Calculated properties

amorphous indium gallium oxide with an atomic In:Ga ratio of 1:2, H atom (neighbours In at 1.84 Å (which has 4 O), In at 2.05 Å (5 O), Ga at 2.19 Å (3 O); nearest O at 2.64 and 2.72 Å) at an O vacancy holding one H (charge 0; as H on metal; the missing O was bonded to 2 In and 2 Ga; nearest metals Ga at 1.8 Å, In at 2.0 Å, In at 2.3 Å, Ga at 2.5 Å and Ga at 3.7 Å) by r²SCAN (remark: a learned potential made the glass; it may ionize in a larger cell; this form is never the stable one in HSE06) -> site-projected s spin magnetisation (PAW sphere) 0.019 electrons